First-principles data

a-SiO2 (4.1 Si-CH3/nm²), etch step (*O)2Si(CH3)2 + HF(g) + HF(g) → (*O)2SiF(CH3) + CH4(g) + HF(g) (HF replacing CH3, with a second HF as the proton's relay), Si site with initial bond lengths Si-O 1.64, 1.65 Å and Si-C 1.84, 1.85 Å, breaking the 1.85 Å bond, 1.45 nm² cell
functional: HSE06-D3(BJ)//r2SCAN+rVV10
remark: not checked against measurements; one patch of a glass that a learned potential made; one site of one small amorphous model
coadsorption energy E_coads of both reactant molecules (negative = bound): -0.84 eV
ΔE_rxn (separated reactants → separated products, best site found): -2.18 eV